Computed values

Formula & Case & Method & Remark & Result \\
\hline
low-density amorphous InGaZnO4 (5.24 g/cm³) & In atom (bonded to 6 O; 3.96 Å from the defect) at an O vacancy holding one H (charge +1; as H on metal; the missing O was bonded to 1 In, 1 Ga and 1 Zn; nearest metals Zn at 1.9 Å, In at 2.2 Å, Zn at 2.7 Å, Ga at 2.9 Å and In at 3.2 Å) & r2SCAN & such values missed their lab check, which had only other elements; a learned potential made the glass & ¹¹⁵In NQCC (C_Q) -131 MHz; η (EFG) 0.59 \\
amorphous phase of In-Ga-Zn-O with 2:1:1 cation stoichiometry & In atom (bonded to 6 O at 2.11 to 2.21 Å), melt-quench model no. 5, without defects & LAK on r²SCAN geometries & such values missed their lab check, which had only other elements; a learned potential made the glass & ¹¹⁵In NQCC (C_Q) 111 MHz \\